DFT results

With DFT-HSE06, we obtain for a substitutional arsenic impurity at the selenium site (As_{Se}) (site 1 of 5) in a sheet of ordered GaTe₀.₃₇₅Se₀.₆₂₅ (6.67% As-doped) (remark: doubtful) a conduction band minimum below the vacuum level of 5.21 eV. With DFT-PBEsol, we obtain for the ScGa₂AlO₆(001) surface (No. 15) (10.3 Å slab) a conduction band minimum below the vacuum level of 4.02 eV. Calculations on the ordered In₂S₁.₅Se₁.₅(100) surface (No. 5) (19.6 Å slab) with DFT-PBEsol yield a conduction band minimum below the vacuum level of 5.47 eV. Calculations on the Cs₂UI₆(101̄0) surface (No. 164) (7.1 Å slab) with DFT-r2SCAN yield a conduction band minimum below the vacuum level of 4.10 eV. With HSEsol, we obtain for a sheet of P (P-3m1) (1 layer) a conduction band minimum below the vacuum level of 4.01 eV. Calculations on the Rb₂KRhCl₆(101̄0) surface (No. 164) (12.1 Å slab) with mTASK yield a conduction band minimum below the vacuum level of 2.65 eV. Calculations on a two-dimensional structure of CrGaSe₃ (No. 11) (1L nanosheet) with DFT-r2SCAN yield a conduction band minimum below the vacuum level of 4.73 eV. With DFT-PBEsol, we obtain for a substitutional arsenic impurity at the phosphorus site (As_{P}) in a sheet of NaAlP₂Se₆ (25% As-doped) a conduction band minimum below the vacuum level of 4.17 eV.